Computed values

At the rev-vdW-DF2 level, the cyclo-CH(CH₂CH₃)CH₂CH₂CH₂CH₂ adsorption structure on RuAl(110) with Al/Ru surface termination shows a maximum C–C bond distance in the adsorbate of 1.55 Å and a r(C–H) within the adsorbate of 1.15 Å.